ScNbO4 (P-4m2) by PBE (remark: doubtful) -> effective mass of electrons 0.62 m0